Simulation summary

Task: estimate the DFT-r2SCAN result for the chlorine-containing [1-10] symmetric tilt boundary Σ11(113) in bcc tungsten (interstitial dopant, areal concentration 1.0×10¹⁸ m⁻²).
Answer: closest Cl-W approach 2.34 Å, Bader charge on the chlorine solute -0.92 e and solute-induced expansion normal to the boundary (relative to the clean boundary) 0.08 Å